First-principles data

r²SCAN+rVV10 gives the (10-11) surface of BaCaAs2 (space group P-6m2) (ending in half a plane of As over Ca and, on the other side, ending in half a plane of As over Ba) a mean surface energy γ of 0.85 J m⁻² and an azimuthally averaged mean surface stress (tensile > 0) of 0.0 N/m.

DFT (r2SCAN) gives the (111) surface of antiperovskite Co3InN (Co3In-terminated, with N beneath and, on the other side, N-terminated, with Co3In beneath) a mean surface energy γ of 1.48 J m⁻² and an azimuthally averaged mean surface stress (tensile > 0) of 1.9 N/m.

DFT (r2SCAN) gives the (101) surface of T-La2CuO4 (space group I4/mmm) (ending in O over La and, on the other side, ending in CuO over O) a mean surface energy γ of 0.96 J m⁻², a depth of empty surface states below the conduction band minimum of 0.72 eV and an azimuthally averaged mean surface stress (tensile > 0) of 1.1 N/m.

DFT (r2SCAN) predicts that the (11-20) surface of Tb3Mn3Ga2Si (space group P-62m, hexagonal) (terminated by 2 Mn, with Ga2Si beneath and, on the other side, Mn-terminated, with 2 Tb beneath) has a mean surface energy γ of 1.41 J m⁻² and an azimuthally averaged mean surface stress (tensile > 0) of 0.8 N/m.

DFT (r2SCAN) predicts that the (10-11) surface of La2Ni3Ru (space group R-3m, rhombohedral) (Ni-terminated, with La beneath and, on the other side, La-terminated, with Ni2Ru beneath) has a mean surface energy γ of 1.32 J m⁻² and an azimuthally averaged mean surface stress (tensile > 0) of 4.0 N/m.

DFT (r2SCAN) gives the (001) surface of Nb4CoSi (space group P4/mcc, tetragonal) (CoSi-terminated, with 4 Nb beneath and, on the other side, terminated by 4 Nb, with CoSi beneath) a mean surface energy γ of 2.68 J m⁻² and an azimuthally averaged mean surface stress (tensile > 0) of 2.2 N/m.

r²SCAN+rVV10 gives the (20-1) surface of TeSe5 (space group C2, monoclinic) (terminated by half a plane of Se, with Se and Se beneath) a mean surface energy γ of 0.24 J m⁻² and an azimuthally averaged mean surface stress (tensile > 0) of 0.3 N/m.

DFT (r2SCAN) predicts that the (10-11) surface of 6H-BaFeO3 (space group P63/mmc, hexagonal) (Ba2O5-terminated, with O beneath and, on the other side, BaO-terminated, with Fe beneath) has a mean surface energy γ of 0.98 J m⁻² and an azimuthally averaged mean surface stress (tensile > 0) of 0.1 N/m.

DFT (r2SCAN) predicts that the (10-1) surface of Ni7Si8 (space group P2/m) (ending in Ni over Ni2Si2 and, on the other side, ending in Ni2Si2 over 2 Si) has a mean surface energy γ of 1.82 J m⁻² and an azimuthally averaged mean surface stress (tensile > 0) of 0.7 N/m.

DFT (r2SCAN) predicts that the (001) surface of Hf2NiRuSb2 (space group I-42d, tetragonal) (terminated by Ru (out of NiRu), with Hf2Sb2 beneath and, on the other side, terminated by Ni (out of NiRu), with Hf2Sb2 beneath) has a mean surface energy γ of 1.90 J m⁻² and an azimuthally averaged mean surface stress (tensile > 0) of 1.2 N/m.

DFT (r2SCAN) gives the (0001) surface of ordered Hf0.5Ti0.5As (space group P63mc, hexagonal) (terminated by half a plane of Ti, with As beneath) a mean surface energy γ of 2.03 J m⁻² and an azimuthally averaged mean surface stress (tensile > 0) of -0.6 N/m.

DFT (r2SCAN) predicts that the (11-21) surface of LaNiIn (space group P-62m) (ending in half a plane of NiIn over 2 Ni and, on the other side, ending in half a plane of NiIn over La) has a mean surface energy γ of 1.04 J m⁻² and an azimuthally averaged mean surface stress (tensile > 0) of 0.9 N/m.

DFT (r2SCAN) gives the (10-10) surface of Sc3AgAl3Si2 (space group P-62m, hexagonal) (terminated by half a plane of ScAgAl, with Al beneath) a mean surface energy γ of 1.32 J m⁻² and an azimuthally averaged mean surface stress (tensile > 0) of 1.7 N/m.

r²SCAN+rVV10 gives the (110) surface of MgCd3Se4 (space group P-43m) (ending in MgCdSe2 over Cd2Se2 and, on the other side, ending in Cd2Se2 over MgCdSe2) a mean surface energy γ of 0.52 J m⁻² and an azimuthally averaged mean surface stress (tensile > 0) of 0.2 N/m.

DFT (r2SCAN) predicts that the (001) surface of Ta3P (space group P42/n) (ending in 2 Ta over TaP and, on the other side, ending in TaP over 2 Ta) has a mean surface energy γ of 2.69 J m⁻² and an azimuthally averaged mean surface stress (tensile > 0) of 3.4 N/m.

DFT (r2SCAN) gives the (10-10) surface of Nb3VS6 (space group P6322) (ending in Nb2S4 over Nb2VS4 and, on the other side, ending in Nb2VS4 over Nb2VS4) a mean surface energy γ of 1.66 J m⁻² and an azimuthally averaged mean surface stress (tensile > 0) of 0.0 N/m.